First-principles data

## orthorhombic Cu1 O2 Tm1 in #58
r²SCAN results
shear modulus: 60 GPa
Young's modulus: 154 GPa